Computed values

AgCu4Lu [F-43m] was studied in DFT-LDA, where its bulk elastic modulus equals 149 GPa.
Within r²SCAN+rVV10, Cd14TiTe16 [P-421m] is found to have a bulk elastic modulus of 36 GPa.
Within r2SCAN meta-GGA, Co2MnN3 [Cc] is found to have a bulk elastic modulus of 158 GPa.
Within r²SCAN+rVV10, K2ZnZrSe3S [Pm] is found to have a bulk elastic modulus of 42 GPa.
Sr2HfTaO6 [P21/c] was studied in r2SCAN meta-GGA, where its bulk elastic modulus equals 174 GPa.
BeGa2O8Si2 [I41/acd] was studied in r2SCAN meta-GGA, where its bulk elastic modulus equals 211 GPa.
Within r2SCAN meta-GGA, Rh2Ge3Te3 [R-3] is found to have a bulk elastic modulus of 96 GPa.
Within r2SCAN meta-GGA, Ba2TiO3(TeO3) [R3] is found to have a bulk elastic modulus of 67 GPa.
Mn3N4Sc [I4/mmm] was studied in r2SCAN meta-GGA, where its bulk elastic modulus equals 200 GPa.
Within r2SCAN meta-GGA, Al3B20Ti7 [P6/mmm] is found to have a bulk elastic modulus of 236 GPa.
Within r2SCAN meta-GGA, CuNiO2 [I41/amd] is found to have a bulk elastic modulus of 188 GPa.
Within r²SCAN+rVV10, Cs2Ni9In7Sb4 [R-3m] is found to have a bulk elastic modulus of 48 GPa.